transition-state theory on optB88-vdW//r2SCAN+rVV10 predicts that TiCl4 adsorbed on bare Co(0001) (0.84 nm² cell) (remark: not checked against measurements) has an Arrhenius activation energy for molecular desorption (250 °C) of 2.23 eV, a base-10 logarithm of the rate constant for desorption of the intact molecule in s⁻¹ at 150 °C of -9.6, a base-10 logarithm of the rate constant for desorption of the intact molecule in s⁻¹ at 250 °C of -4.5, a base-10 logarithm of the rate constant for desorption of the intact molecule in s⁻¹ at 350 °C of -1.1 and a base-10 logarithm of the rate constant for desorption of the intact molecule in s⁻¹ at 450 °C of 1.4. DFT-r2SCAN predicts that Pca2_1 Hf0.5Zr0.5O2:Sn with 6.25% Sn on the cation sublattice and 1.56% uncompensated O vacancies on the O sublattice (stress-free, one quasi-random Hf15Zr15Sn2O63 cell, uniform polarization reversal with the polar and spacer layers swapping roles) (remark: not checked against measurements; another path to the same state is lower) has an activation barrier for ferroelectric switching of 58.2 meV per formula unit. HSE06 + transition-state theory with r2SCAN prefactors gives interstitial hydrogen in amorphous indium gallium oxide (In:Ga = 1:1) (mean over sites) (remark: a learned potential made the glass; not checked against measurements; in r2SCAN it would probably ionise first at some sites) a base-10 logarithm of the transition-state-theory rate (per second) of the lowest-barrier H hop between metal neighbors, q = -1, 100 °C of 2.3, a base-10 logarithm of the transition-state-theory rate (per second) of the lowest-barrier H hop between metal neighbors, q = -1, 250 °C of 5.4 and a base-10 logarithm of the transition-state-theory rate (per second) of the lowest-barrier H hop between metal neighbors, q = -1, 400 °C of 7.1. rev-vdW-DF2//r2SCAN+rVV10 predicts that an inhibitor layer of (tert-butyl)(dimethylamino)dimethylsilane (bound by SiMe2(tBu)(NMe2) + H* → SiC6H15* + C2H7N) on amorphous Al2O3 with 7.2 OH/nm² (1.11 nm² cell) (remark: r2SCAN+rVV10 missed its lab check on layers' densities and losses; one patch of a glass that a learned potential made; the slab has a lower form; this layer may not form) has a reaction energy per molecule for raising the grafting density from 0 to 0.9 nm⁻² of -1.17 eV, a reaction energy per molecule for raising the grafting density from 0.9 to 1.8 nm⁻² of -1.10 eV and a reaction energy per molecule for raising the grafting density from 1.8 to 2.7 nm⁻² of 0.14 eV. optB88-vdW//rev-vdW-DF2 gives dissociation of adsorbed C2H2 into CHC* and H* on Al-terminated Al3Ti(110) (remark: not checked against measurements) a reaction energy E_rxn, non-interacting separate adsorbates of 0.54 eV. RPBE ΔSCF on r2SCAN+rVV10 geometries gives a Si atom (in I3Si; bonded to 3 I, and to Ru of the surface) of reacted SiI4 (split into I3Si (on Ru) and I (on Ru)) on H-covered Ru(0001) (θ = 1 ML, fcc sites) (coverage 0.99 per nm²) (remark: not checked against measurements; other products may be lower) a Si 2p3/2 binding energy shift relative to Si bonded to 4 I in gas-phase SiI4, with the work function of the adsorbate-free surface added of -2.87 eV. RPBE//r2SCAN+rVV10 gives the reaction GeH3* + H* → GeH2* + H2(g) (elimination from an adsorbed fragment; the group's H leaves with the other site's H) at two bonded surface atoms (Ge-GeH3 and Ge-H) on otherwise hydrogen-terminated Si(110) surface (1.25 nm² cell) (remark: not checked against measurements; may be too high, as the path was followed without spin) a ΔE‡ of 1.75 eV. r2SCAN ΔSCF gives a substitutional Hf atom in cubic diamond (carbon) (charge 0, atom: C with 3 C at 1.47 to 1.54 Å and 1 Hf at 1.89 Å, 1.9 Å from the defect) (remark: such values missed their lab check) a C 1s core-level shift relative to the perfect crystal of -2.22 eV, an initial-state contribution to the C 1s core-level shift relative to the perfect crystal of -2.06 eV and a final-state relaxation contribution to the C 1s BE shift from the perfect-lattice value of -0.16 eV. DD-PBE0 gives interstitial F in amorphous Ga2O3 (Fermi level at the conduction band minimum, against ½F2) (remark: a learned potential made the glass; not checked against measurements) a standard deviation of the formation energy over sites, charge state -1 of 0.25 eV. DD-PBE0 gives oxygen vacancy in amorphous Ga–Zn–O (Ga:Zn = 1:5) (150-atom sample no. 2) (remark: a learned potential made the glass; not checked against measurements; corrected for the glass's own relaxation) an energy of the conduction band minimum relative to the (+2/0) transition level, between each charge state's most favourable site of 0.61 eV. RPBE + dilute-defect thermodynamics gives monoclinic Al8Mo3 (C2/m) (0.2 at.% excess Mo, cell with β = 101°) (remark: the same calculation in r2SCAN missed its lab check on diffusion in compounds; a lower path may exist) an apparent activation energy of b-axis diffusion at 300 °C, Mo vacancy mechanism, formation plus migration of 6.24 eV, an Ea = E_f + Em for diffusion along [010] mediated by Al antisite-vacancy pairs at 300 °C, effective value of 9.66 eV, an Ea = E_f + Em for diffusion along [010] mediated by Mo antisite-vacancy pairs at 300 °C, effective value of 2.03 eV, an effective activation energy for divacancy-mediated diffusion along the b axis at 300 °C (formation + migration) of 6.46 eV and a Q_eff for Mo interstitial-mediated diffusion, ∥ b, 300 °C (E_f + Em) of 4.59 eV. DFT (LDA) predicts that silicon-doped wurtzite AlN (6.25% of the cation sites) with 2.08% compensating cation vacancies (stress-free, one quasi-random Al44Si3N48 cell) has a static dielectric tensor component ε11 = ε22 at constant strain (3 ∥ c) of 8.25 and a static dielectric tensor component ε33 at fixed strain of 9.75. PW6B95-D3(BJ)//ωB97X-D3(BJ) gives the gas-phase ligand exchange Ir(acac)(CO)2 + Al(C2H5)3 → Ir(C2H5)(CO)2 + Al(C2H5)2(acac) (acac: acetylacetonate) (remark: not checked against measurements) a heat of reaction ΔH at 298 K of -104.2 kJ/mol. ωB97X-D3(BJ) predicts that gaseous WH5 (name: tungsten pentahydride) has a q_Hirshfeld(W) of 0.45 e, a minimum Hirshfeld charge on a single H atom of -0.11 e, a max. Hirshfeld charge on one H atom of -0.07 e, a Hirshfeld atomic spin population of tungsten of 0.96 and a Hirshfeld spin density on each hydrogen atom of 0.01. rev-vdW-DF2 gives SiH3(ads) on N(CH3)2-precovered Mo(110) with a N(CH3)2 areal density of 2.7 × 10^14 cm⁻² (1.12 nm² cell) a q_ads (Bader) of -0.68 e, a change in work function due to adsorption of 0.03 eV and a highest adsorbate normal-mode frequency (harmonic approximation) of 2106 1/cm. ωB97M-V//ωB97X-D3(BJ) gives the gas-phase dissociative ionization e⁻ + MoCl5(NCO) → MoCl5⁺ + NCO + 2 e⁻ (remark: not checked against measurements) a thermodynamic threshold energy at 0 K of 10.73 eV. LAK on r2SCAN+rVV10 geometries gives S-site-doped 2H-WS2 (P63/mmc) with an atomic ratio As/(S + As) of 1.56% (5.7×10²⁰ cm⁻³) (bulk layered crystal, periodic array of neutral dopants, at the undoped r2SCAN+rVV10 lattice, no spin-orbit coupling) (remark: not checked against measurements) a distance of EF below the VB edge (undoped host, equal number of holes, jellium countercharge) of 0.368 eV. B3LYP-D4/C-PCM gives the fourth transition state in the aqueous cleavage of the Si-N bond of Si(NH2)2-NH in the ring Si(NH2)2NH(SiH2NH)2 (a cluster model of silicon nitride) by HF with H3O⁺ (3 further explicit waters, etchant at 1 mol/L, its parts already together, associative path; at this point: 2 H transfers) a Si–N distance to the leaving group of 1.863 Å and a magnitude of the imaginary vibrational frequency of 775 1/cm. r2SCAN+rVV10 gives La in place of Hf at the 180° domain wall on (100) in polar orthorhombic (Pca21) HfO2 (with the tetragonal pattern kept and the polar layers in register, charge -1, defect at (0, 0, 0) of the non-polar parent's cell, one defect per 51 Å² of wall) (remark: not checked against measurements; uncorrected for its images' field, which can attract the wall) an absolute value of the defect energy difference between the two domains of 0.008 eV. r2SCAN+rVV10 gives the reaction O-H* + MoO2Cl2 → O-MoOCl2(OH)* on amorphous InGaZnO4 with 6.9 OH/nm² (1.16 nm² cell) (remark: this method missed its lab check on barriers; a lower path may exist; one patch of a glass that a learned potential made; the adsorbed molecule has a nearly broken bond; the slab has a lower form) an activation barrier from the adsorbed state of 0.86 eV. r2SCAN+rVV10 predicts that polar orthorhombic (Pca21) Hf0.5Zr0.5O2 with Y on 6.25% of the cation sites and compensating vacancies on 1.56% of the O sites ((001) film at +2% biaxial strain, one quasi-random Hf15Zr15Y2O63 cell, lowest unconstrained path found for polarization reversal in 32 formula units) (remark: not checked against measurements; the path passes a structure below both polar states; may be too low; its saddle is one of uniform reversal) has an activation barrier for ferroelectric switching of 12.8 meV per formula unit. ωB97M-V/SMD//B3LYP-D4 with no outer waters predicts that the aqueous conversion of [Fe(C4H5NO4)(H2O)3]⁺ (octahedral, sextet, ligand bound by 1 amine N and 2 carboxyl O) to [Fe(C4H6NO4)(OH)(H2O)4]⁺ (octahedral, sextet, ligand bound by 1 carboxyl O, protonated at amine N) (balanced by liquid water; ligand, in any protonation state: L-aspartate) (remark: not checked against measurements) has a ΔG°(25 °C) of 15.5 kJ/mol. unimolecular rate theory on r2SCAN-D4//PBE0-D3(BJ) predicts that gaseous WF5 (10 Pa in 100 Pa of N2) (remark: the same calculation in ωB97M-V missed its lab check on main-group rates) has a log k upper limit (base 10, k in s⁻¹) for total one-step unimolecular decomposition at 100 °C of -49.7, a log k upper limit (base 10, k in s⁻¹) for total one-step unimolecular decomposition at 200 °C of -35.8, a log k upper limit (base 10, k in s⁻¹) for total one-step unimolecular decomposition at 300 °C of -26.7 and a log k upper limit (base 10, k in s⁻¹) for total one-step unimolecular decomposition at 400 °C of -20.3. ωB97M-V without VV10//ωB97X-D3(BJ) predicts that gaseous HfCl4(NCMe) (name: (acetonitrile)tetrachlorohafnium) has a permanent electric dipole moment of 9.13 D. r2SCAN+rVV10 gives the etch step SOCl2(g) → Cl (on 1 Mg) + SOCl (on 2 Mg and 1 O) (SOCl2 breaking its S-Cl bond) on clean MgO(100) surface (1.41 nm² cell) (remark: so low a frequency is only rough) a lower bound on the wavenumber of the unstable (imaginary) mode at the TS of 99 1/cm. harmonic transition-state theory on RPBE//rev-vdW-DF2 predicts that the reaction SiH3Br* → SiH3* + Br* on Si-terminated Mo3Si(110) (remark: it probably has a faster way to split) has a log10 kf(200 °C) in s⁻¹ of 10.5, a log10 kf(300 °C) in s⁻¹ of 10.9, a log10 kf(400 °C) in s⁻¹ of 11.1, a log10 of the backward rate constant in site⁻¹ s⁻¹ at 300 °C and unit coverages of 11.0 and a log10 of the reactive sticking coefficient at 300 °C of 0.0. HSE06 on r2SCAN geometries predicts that an In atom (bonded to 4 O; to 5 O without the defect; 2.62 Å from the defect) at an O vacancy (charge 0; the missing O was bonded to 2 In and 1 Ga; nearest metals Ga at 1.8 Å, In at 2.1 Å, In at 2.6 Å, In at 3.1 Å and In at 3.2 Å) in In-Ga-Zn oxide (amorphous, 10:1:1 metal atomic ratio) (remark: such values missed their lab check, which had only other elements; a learned potential made the glass; it may ionize in a larger cell; the sign means little, as η is near 1) has a quadrupole coupling constant C_Q of ¹¹⁵In of -235 MHz. HSE06 on r2SCAN+rVV10 geometries predicts that polar orthorhombic (Pca21) Hf0.5Zr0.5O2 with In on 12.5% of the cation sites and compensating vacancies on 3.12% of the O sites (stress-free, one quasi-random Hf14Zr14In4O62 cell, uniform polarization reversal with the polar and spacer layers swapping roles) (remark: not checked against measurements) has an activation barrier for ferroelectric switching of 40.8 meV per formula unit. r2SCAN+rVV10 predicts that Zn-Sn co-doped wurtzite AlN with 8.33% Zn and 8.33% Sn on the cation sites (stress-free, one quasi-random Al40Zn4Sn4N48 cell, single domain) (remark: this method missed its lab check) has a piezoelectric modulus d33 of 5.9 pm/V, a piezoelectric modulus d31 of -2.5 pm/V, a piezoelectric modulus d15 of -3.4 pm/V and an effective piezoelectric coefficient d33,f of a clamped film along c of 4.42 pm/V. r2SCAN+rVV10 gives a free-standing (111) film of 5 cation layers cut from polar orthorhombic (Pca21) ZrO2 (polar axis c, with 3 HCl taken up on each face per 46 Å² cell) (remark: not checked against measurements; it may have no barrier to the lower form; only metastable) an effective coordination number (ECN) in cation layer 1, counting from the positively polarised face of 6.5, an effective coordination number (ECN) in cation layer 2, counting from the positively polarised face of 6.6, an effective coordination number (ECN) in cation layer 3, counting from the positively polarised face of 6.5, an effective coordination number (ECN) in cation layer 4, counting from the positively polarised face of 6.4 and an effective coordination number (ECN) in cation layer 5, counting from the positively polarised face of 6.2. r2SCAN (VASP) gives Pd substituting for Au at the (111) coherent twin boundary in cubic gold (Fm-3m) (remark: not checked against measurements) an E_seg at the site nearest the fault plane, negative for binding of 0.037 eV and a segregation energy at the lowest-energy site near the fault (negative = bound) of 0.020 eV. B3LYP-D4/C-PCM predicts that the fourth transition state in the aqueous cleavage of the Si-O bond of Si(OSi(OH)3)F2-OSi(OH)3 (a cluster model of SiO2) by F⁻ (3 further explicit waters, etchant at 1 mol/L, associative path; at this point: H transfer) has a Si–O distance to the leaving group of 1.735 Å and a magnitude of the imaginary vibrational frequency of 514 1/cm.